We ran SCAN on RbMgAgTe2 in I-4m2 (+1% uniaxial strain along [001], other dimensions held) and found that its energy relative to the unstrained structure is 0.243 meV atom⁻¹ and its longitudinal stress in uniaxial tension (+) or compression (−) is 0.367 GPa.
When AlN in No. 216 (+3% biaxial (001) strain at constant perpendicular cell length) is calculated with r2SCAN, the energy relative to the unstrained structure is 25.25 meV atom⁻¹ and the mean in-plane stress σ∥ (positive = tensile) is 12.62 GPa.
When NbTaMg4N6 in No. 8 ((100) biaxial strain, ε = +1.6%) is calculated with PBEsol, the energy relative to the unstrained structure is 3.252 meV atom⁻¹ and the mean in-plane stress σ∥ (positive = tensile) is 2.506 GPa.
When ordered KSe0.5S0.5 in No. 186 ((0001) biaxial strain, ε = +1.5%) is calculated with PBEsol, the energy relative to the unstrained structure is 2.048 meV atom⁻¹ and the mean in-plane stress σ∥ (positive = tensile) is 0.689 GPa.
When GaV3O8 in No. 8 (-3.6% uniaxial strain parallel to [010]) is calculated with SevenNet-l3i5 (machine-learned potential), the energy relative to the unstrained structure is 18.05 meV atom⁻¹ and the longitudinal stress in uniaxial tension (+) or compression (−) is -4.380 GPa.
We ran r2SCAN on TiZrBa2N4 in No. 99 ((001) biaxial strain, ε = +2.4%) and found that its energy relative to the unstrained structure is 13.04 meV atom⁻¹ and its mean in-plane stress σ∥ (positive = tensile) is 5.045 GPa.
We ran PET-OMat-S+D3(BJ) (machine-learned potential) on ZnMgSSe in No. 160 ((10-10) biaxial strain, ε = -1.6%) and found that its energy relative to the unstrained structure is 3.400 meV atom⁻¹ and its mean in-plane stress σ∥ (positive = tensile) is -1.511 GPa.
When MgO in No. 225 ((110) biaxial strain, ε = +2.4%) is calculated with r2SCAN, the energy relative to the unstrained structure is 12.40 meV atom⁻¹ and the mean in-plane stress σ∥ (positive = tensile) is 9.075 GPa.
We ran PBEsol on Al3InN3P in No. 6 ((001) biaxial strain, ε = -1.5%) and found that its energy relative to the unstrained structure is 5.571 meV atom⁻¹ and its mean in-plane stress σ∥ (positive = tensile) is -4.259 GPa.
When Cu2InGaSe4 in I-4 (+2% uniaxial strain along [110]) is calculated with r²SCAN+D3(BJ)-ATM, the energy relative to the unstrained structure is 2.080 meV atom⁻¹ and the longitudinal stress in uniaxial tension (+) or compression (−) is 1.451 GPa.
When MgSiO3 post-perovskite in No. 63 (-2% uniaxial strain parallel to [010]) is calculated with SCAN+rVV10, the energy relative to the unstrained structure is 4.525 meV atom⁻¹ and the longitudinal stress in uniaxial tension (+) or compression (−) is -8.616 GPa.
When D03 AlCu3 (-1% uniaxial strain parallel to [001]) is calculated with PBEsol (remark: doubtful: the k-mesh, or the interpolation on it, may be too coarse), the energy relative to the unstrained structure is 0.311 meV atom⁻¹ and the longitudinal stress in uniaxial tension (+) or compression (−) is -0.450 GPa.
We ran PET-MAD-S 1.6 (machine-learned potential) on Fr6H2BrCl3 in No. 8 ((100) biaxial strain, ε = -1.5%) and found that its energy relative to the unstrained structure is 1.126 meV atom⁻¹ and its mean in-plane stress σ∥ (positive = tensile) is -0.285 GPa.
We ran rigid-ion Morse (force field) on Cu2O in Pn-3m (+3% biaxial strain in the (110) plane, other dimensions held) and found that its energy relative to the unstrained structure is 15.30 meV atom⁻¹ and its mean in-plane stress σ∥ (positive = tensile) is 5.811 GPa.
We ran r2SCAN on GaHg2CuSe4 in No. 82 (sheared by +2.25% between the [110] and [001] axes) and found that its energy relative to the unstrained structure is 1.160 meV atom⁻¹ and its σ_shear is 0.656 GPa.
When GaInCdSe2Te2 in No. 5 ([001] axis strained by +2.4%, remaining dimensions unchanged) is calculated with AM05, the energy relative to the unstrained structure is 1.933 meV atom⁻¹ and the longitudinal stress in uniaxial tension (+) or compression (−) is 0.929 GPa.
We ran r2SCAN on tetragonal SiS2 (+0.5% uniaxial strain parallel to [100]) and found that its energy relative to the unstrained structure is 0.036 meV atom⁻¹ and its longitudinal stress in uniaxial tension (+) or compression (−) is 0.185 GPa.
When PbSnIn8 in No. 12 ((010) biaxial strain, ε = -1.6%) is calculated with HSE12s (remark: doubtful: the k-mesh, or the interpolation on it, may be too coarse), the energy relative to the unstrained structure is 2.458 meV atom⁻¹.
When Cd2RbCsP2 in No. 99 ((001) biaxial strain, ε = +0.8%) is calculated with PET-MAD-S 1.6+D3(BJ) (machine-learned potential), the energy relative to the unstrained structure is 0.693 meV atom⁻¹ and the mean in-plane stress σ∥ (positive = tensile) is 0.470 GPa.
When rhombohedral BiBa2SbO6 ((0001) biaxial strain, ε = +2%) is calculated with PBEsol, the energy relative to the unstrained structure is 8.445 meV atom⁻¹ and the mean in-plane stress σ∥ (positive = tensile) is 4.299 GPa.
We ran rVV10 on MgGeO3 in P21/m (+2.4% biaxial strain in the (001) plane) and found that its energy relative to the unstrained structure is 10.15 meV atom⁻¹ and its mean in-plane stress σ∥ (positive = tensile) is 5.388 GPa.
We ran r2SCAN on WZn3N4 in No. 121 ((100) biaxial strain, ε = -3%) and found that its energy relative to the unstrained structure is 14.66 meV atom⁻¹ and its mean in-plane stress σ∥ (positive = tensile) is -6.462 GPa.
When InVO4 in Cmcm (-1.5% biaxial strain in the (100) plane) is calculated with PBEsol, the energy relative to the unstrained structure is 2.143 meV atom⁻¹ and the mean in-plane stress σ∥ (positive = tensile) is -1.709 GPa.
We ran BEEF-vdW on tetragonal HfO2 ((001) biaxial strain, ε = -1.2%) and found that its energy relative to the unstrained structure is 6.124 meV atom⁻¹ and its mean in-plane stress σ∥ (positive = tensile) is -6.932 GPa.
When r-BN in No. 160 (+1.5% biaxial (0001) strain at constant perpendicular cell length) is calculated with GFN1-xTB (tight binding), the energy relative to the unstrained structure is 13.37 meV atom⁻¹ and the mean in-plane stress σ∥ (positive = tensile) is 14.88 GPa.
When Mn2La2O3Te2 in No. 139 ((100) biaxial strain, ε = -2.4%) is calculated with Hartree-Fock, the energy relative to the unstrained structure is 10.52 meV atom⁻¹ and the mean in-plane stress σ∥ (positive = tensile) is -3.217 GPa.
We ran PBEsol on B2NP in No. 122 (-2% uniaxial strain parallel to [100]) and found that its energy relative to the unstrained structure is 4.822 meV atom⁻¹ and its longitudinal stress in uniaxial tension (+) or compression (−) is -8.858 GPa.
When Ac2SeSBr2 in No. 115 ((001) biaxial strain, ε = +0.5%) is calculated with PET-OMat-S (machine-learned potential), the energy relative to the unstrained structure is 0.494 meV atom⁻¹ and the mean in-plane stress σ∥ (positive = tensile) is 0.472 GPa.
We ran r²SCAN+rVV10 on tungstenite (WS2) in No. 194 (+2.25% uniaxial strain parallel to [11-20]) and found that its energy relative to the unstrained structure is 6.424 meV atom⁻¹ and its longitudinal stress in uniaxial tension (+) or compression (−) is 4.993 GPa.
When CsKPbF6 in P3m1 (-1% biaxial strain in the (0001) plane) is calculated with OFR2, the energy relative to the unstrained structure is 0.515 meV atom⁻¹ and the mean in-plane stress σ∥ (positive = tensile) is -0.512 GPa.
When Pd3Si2 in R-3m (+2.4% biaxial strain in the (0001) plane, other dimensions held) is calculated with MACE-MPA-0 (machine-learned potential), the energy relative to the unstrained structure is 11.57 meV atom⁻¹ and the mean in-plane stress σ∥ (positive = tensile) is 4.862 GPa.
We ran r2SCAN on BiIn2SbS6 in No. 31 ((100) biaxial strain, ε = -0.75%) and found that its energy relative to the unstrained structure is 0.490 meV atom⁻¹ and its mean in-plane stress σ∥ (positive = tensile) is -0.419 GPa.